compound & system & method & remark & Ga 2p BE shift vs. mean Ga BE of the defect-free film [eV] \\
\hline
InGaZnO₄ quenched into the amorphous state at 270 K ps⁻¹ & Ga atom (neighbours O at 1.78, 1.84, 1.92 and 1.93 Å; nearest metal Ga at 2.73 Å; 2.01 Å from the defect) at an O vacancy (charge +2; the missing O was bonded to 1 Ga and 2 Zn; nearest metals Ga at 2.0 Å, Ga at 3.0 Å, Zn at 3.0 Å, Zn at 3.0 Å and Ga at 3.1 Å) & LAK ΔSCF on r2SCAN geometries & not checked against measurements; a learned potential made the glass; includes a lasting rearrangement of the glass; without the cell's charged background, about 0.2 eV higher per unit of positive charge & 0.80 \\